Task: estimate the r2SCAN result for Gd3Sb5O12 (I-43m, no. 217) (remark: the magnetic order is undecided).
Answer: max. atomic moment 6.85 μ_B, saturation magnetization 0.25 T and min(E_non-FM) − EFM -1 meV per magnetic atom